First-principles data

r2SCAN on r2SCAN+rVV10 geometries gives the reaction Si-H + HBr → Si-Br + H2 of one molecule with one Si-H bond in hydrogenated amorphous silicon (a-Si:H) containing 10% hydrogen (H12Si108 supercell) (at a 1.5 Å bond chosen as representative, where the Si under attack has one H neighbor at 1.50 Å and three Si at 2.38, 2.39 and 2.41 Å, and the leaving H is bound to 1 Si) (remark: barely checked against measurements; a learned potential made the glass; some cells of the glass have a lower form; probably about 0.2 eV too low, to judge by coupled cluster on molecules) a transition-state energy (relative to the free gas and the empty glass) of 1.65 eV.

DFT-r2SCAN gives an O atom (bonded to 2 In and 1 Zn; 2.54 Å from the defect) at interstitial H (charge -1; as H on metal; nearest metals Zn at 1.6 Å, In at 1.9 Å, Zn at 2.7 Å, Zn at 3.0 Å and Zn at 3.1 Å) in a-In-Zn-O (cation ratio In:Zn = 1:3) (remark: not checked against measurements; a learned potential made the glass; usually not the lowest form at this charge; without the cell's charged background, about 0.2 eV higher per unit of positive charge; with the core hole its sign may differ) an initial-state O 1s binding-energy shift (relative to its element's mean in the defect-free film) of -0.31 eV and an initial-state O 1s binding-energy shift (relative to the same atom without the defect) of -0.14 eV.

ωB97M-V//r2SCAN+rVV10 predicts that the reaction Zr* + 4 F* + 4 CF3COOH(g) → Zr(CF3COO)4(g) + 4 HF(g) at the added Zr atom (originally bonded to 6 F) on β-ZrF4(100) slab with one ZrF4 unit added (cell area 1.54 nm²) (remark: r2SCAN+rVV10 missed its lab check on which materials etch) has an overall reaction energy per atom removed of 2.76 eV.

HISS gives interstitial N near the interface of amorphous HfO2 on amorphous InGaZn4O7 (0.6 Å into the amorphous HfO2 from interface 2, bonded to 3 O at charge +5, bonded to 1 Hf + 1 In + 1 O + 1 Zn at charge -1, Fermi level at the VBM of amorphous InGaZn4O7, against N2 molecules) (remark: one site in one model; its depth differs with its charge; not checked against measurements) a formation energy (charge +2) of -2.10 eV.